Al2AsSb (R-3m), Te substituting for Sb, 1 in 13; PET-MAD-S 1.6 (machine-learned potential); substitutional energy: -0.8 eV